{"formula": "vacuum-separated Hf0.5Zr0.5O2 (001) slab containing 6 cation layers and constructed from the monoclinic structure (space group P21/c)", "case": "Hf and Zr in alternate planes, 2×1 cell, bare, doped with 2 N for O and 1 O vacancy per 53 Å² cell, dopants in the second cation layer at the face with the lower vacuum level before doping", "xc": "one-shot HSE06 on r2SCAN+rVV10 orbitals and geometries", "remark": "the same calculation in r2SCAN+rVV10 missed its lab check; the doped film is only metastable with the dopants in the middle", "segregation energy (mid-slab reference, negative values favourable) [eV per N]": -0.028}
{"formula": "a shorted capacitor of polar (Pca21) HfO2 (111) between Ru(0001) electrodes", "case": "6 cation planes thick, hcp Ru strained to fit the film, abrupt single-domain model, polarization counted from cubic fluorite, with 1/2 O removed for each outermost cation at its top interface, at the top electrode", "xc": "PBEsol with a finer k-mesh on r2SCAN+rVV10 geometries", "remark": "the same calculation in r2SCAN+rVV10 missed its lab check; includes any change in the interface's bonding", "change in electron barrier height on polarisation reversal (pointing away from the electrode minus towards it) [eV]": 0.08}
{"formula": "Si(100)-(2×1), with one H on each dimer atom, after adding 5.1 HF per nm²", "case": "one impact of a neutral 25 eV Ar atom, incident along the normal, on a line that passes 1.55 Å from F 0.4 Å above the top and 1.44 Å from Si 0.5 Å below the top, slab at 0 K, depths below the host's highest atom, negative above it", "xc": "r2SCAN molecular dynamics", "remark": "one trajectory, not a mean", "projectile kinetic energy Ek at time 32.3 fs [eV]": 15.73, "projectile kinetic energy Ek at time 39.9 fs [eV]": 12.43, "projectile kinetic energy Ek at time 93.1 fs [eV]": 4.75, "projectile kinetic energy Ek at time 201.8 fs [eV]": 1.21, "projectile kinetic energy Ek at time 327.3 fs [eV]": 2.04, "projectile kinetic energy Ek at time 423.6 fs [eV]": 2.16}
{"formula": "splitting of Nb(CH3)3Cl2* into Nb(CH3)2Cl2* and CH3* on the silicon-terminated (10-12) face of NbSi2 already carrying 5.2 adsorbed iodine atoms per square nanometer", "case": "1.53 nm² surface supercell", "xc": "RPBE//rev-vdW-DF2", "remark": "the layer rearranges into a higher form than its reference, and a lower one may exist", "Ea,app (from the gas-phase reactant) [eV]": 4.32}
{"formula": "α-Al2O3", "sg": "R-3c", "case": "Hf on Al's site next to Zn on Al's site, charge +1, spin 1/2, about C1 symmetry", "xc": "DD-PBE0 on HSE06 geometries", "remark": "HSE06, which gave the structure, may spread the hole too far", "total spin population on the Al atoms [electrons]": -0.02, "total spin population on the Hf atoms [electrons]": 0.00, "total spin population on the O atoms [electrons]": 0.92, "total spin population on the Zn atoms [electrons]": 0.10}
{"formula": "amorphous Ga-Zn-O with Ga:Zn = 2:1", "case": "O atom (neighbours Ga at 1.83 Å (which has 3 O), Ga at 1.98 Å (5 O), Ga at 2.07 Å (5 O); 2.87 Å from the defect) at an O vacancy (charge 0; the missing O was bonded to 2 Ga and 1 Zn; nearest metals Ga at 1.5 Å, Ga at 1.6 Å, Zn at 1.6 Å, Zn at 3.7 Å and Ga at 3.8 Å)", "xc": "LAK with a full core hole on r2SCAN geometries", "remark": "such values missed their lab check; a learned potential made the glass", "shift in the O K-edge absorption threshold with respect to the same atom without the defect [eV]": -0.68, "O K-edge NEXAFS centroid shift referenced to the same atom without the defect [eV]": 0.03}
{"formula": "Si-terminated C49-TiSi2(021) with Ru in place of one Si atom 5.1 Å below the surface", "case": "a < c < b setting", "xc": "BEEF-vdW on rescaled rev-vdW-DF2 geometries", "remark": "the same calculation in rev-vdW-DF2 missed its lab check on pure metals; the real surface would probably be partly covered by its own adatoms", "substitutional energy of Ru at the Si site (μ_Ru and μ_Si from the pure solids) [eV]": 0.77}
{"formula": "a single Al adatom on Al(111) with Pd in a quarter of its top layer", "xc": "RPBE", "remark": "not checked against measurements; the added element's arrangement is assumed", "lowest hopping diffusion barrier [eV]": 0.513, "adatom–surface atom exchange barrier, Eex [eV]": 0.341}
{"formula": "parallel bilayer of Bi2SeTe2 in AbCaB AbCaB stacking", "case": "registry given bottom first, anions in caps", "xc": "rev-vdW-DF2", "remark": "not checked against measurements", "computed band gap [eV]": 0.62}
{"formula": "Co interface diffusion at the Rh(111) ∥ β-Si3N4(0001) CSL interface", "case": "25:3 heterointerface supercell, azimuthal angle 30°, misfit strain of 2% and 2% accommodated in Si3N4", "xc": "GGA-PBEsol", "remark": "the same calculation in r2SCAN missed its lab check; an idealized interface", "segregation energy referenced to the solute's lowest-energy site in bulk Rh (negative values favor segregation) [eV]": -0.27}
{"formula": "the reaction AlH3(N(CH3)3)* → AlH2(N(CH3)3)* + H* on Mo(110) precovered with 5.3 I per nm²", "case": "1.12 nm² cell", "xc": "harmonic transition-state theory on RPBE//rev-vdW-DF2", "remark": "it may split as it lands; may be too fast, as any rise to the separated fragments isn't counted", "log10 of the forward rate constant in s⁻¹ at 200 °C": 10.9, "log10 of the forward rate constant in s⁻¹ at 300 °C": 11.4, "log10 of the forward rate constant in s⁻¹ at 400 °C": 11.7}
{"formula": "elementary step Co(CO)4* → Co(CO)3* + CO* on CoSi(100) (Co/Si termination) precovered with 3.4 CO per nm²", "case": "1.17 nm² surface supercell", "xc": "r2SCAN+rVV10//rev-vdW-DF2", "remark": "the same calculation in rev-vdW-DF2 missed its lab check on clean surfaces' barriers; only an estimate, as no saddle converged; the slab's lower magnetic state isn't used", "Ea,app (from the gas-phase reactant) [eV]": -2.75}